Computed values

r²SCAN+rVV10 gives the reaction Si-H* + SiHCl3 → Si-Cl* + SiH2Cl2 (ligand's swap with surface hydrogen) on Si(100)-(2×1), with one H on each dimer atom (1.18 nm² cell) a d_Si–Cl (newly formed bond, final state) of 2.08 angstrom.